First-principles data

W2CoNi (Pmm2) | HSE06 | D(E) averaged from about 0.2 eV below to about 0.2 eV above E<sub>F</sub> 0.479 states/eV per atom | average Fermi velocity 5.379 10⁵ m/s | shear modulus (VRH average) 90.56 GPa | Young's modulus E in the Hill approximation 247.0 GPa | VRH Poisson's ratio 0.364 | longitudinal sound velocity v<sub>l</sub> (polycrystalline) 5.184 km s⁻¹
NbTa7 (P4/mmm) | PBEsol | D(E) averaged from about 0.2 eV below to about 0.2 eV above E<sub>F</sub> 1.369 states/eV per atom
Nb<sub>6</sub>PtAl (Pm-3) | AM05 | D(E) averaged from about 0.2 eV below to about 0.2 eV above E<sub>F</sub> 1.463 states/eV per atom
A15 Nb<sub>3</sub>Ge (Pm-3n), ε_[110] = -1.5%, uniaxial | r²SCAN | D(E) averaged from about 0.2 eV below to about 0.2 eV above E<sub>F</sub> 1.201 states/eV per atom | longitudinal stress in uniaxial tension (+) or compression (−) -1.456 GPa
ZnCrO<sub>3</sub> (R-3) | AM05 | D(E) averaged from about 0.2 eV below to about 0.2 eV above E<sub>F</sub> 0.605 states/eV per atom | spin polarisation in the vicinity of the Fermi level 100 % | maximum local spin moment 2.010 μ_B
AgNiSb<sub>2</sub> (P-3m1) | r2SCAN+rVV10 | D(E) averaged from about 0.2 eV below to about 0.2 eV above E<sub>F</sub> 0.329 states/eV per atom | average Fermi velocity 7.816 10⁵ m/s | direction-averaged ω<sub>p</sub> 5.688 eV | ab-plane unscreened plasma frequency 6.257 eV | c-axis Drude plasma frequency 4.334 eV | (ρλ)_avg over directions 13.60 10⁻¹⁶ Ω m²
RhIn2 (Cmc21), +3% uniaxial strain along [001] | r²SCAN | D(E) averaged from about 0.2 eV below to about 0.2 eV above E<sub>F</sub> 0.379 states/eV per atom | energy relative to the unstrained structure 3.456 meV per atom | longitudinal stress in uniaxial tension (+) or compression (−) 1.709 GPa
MgTi2Rh3 (P4/mmm) | WC | D(E) averaged from about 0.2 eV below to about 0.2 eV above E<sub>F</sub> 0.726 states/eV per atom